Calculated properties

fluorinated m-HfO2(001) with 7.6 bridging F/nm², surface Hf atom (bonded to 4 O and 2 F, and to Cl of the adsorbate; 1.0 Å below the adsorbate-free surface's top heavy atom; Hf-O 1.93 to 2.24 Å, Hf-F 2.09 to 2.12 Å, Hf-adsorbate Cl 2.97 Å) beside intact adsorbed AlCl3, at a coverage of 0.95/nm² by PBEsol ΔSCF on r²SCAN+rVV10 geometries (remark: its lab check passed, but had no case like this; one of several forms of this termination; the surface is metastable, as it has a lower form; its calibration, in a metal, may not carry over; less sure for a transition metal in a compound) => Hf 4f7/2 binding energy (referenced to the vacuum level of the adsorbate-free surface, calibrated to one measured line) 22.32 eV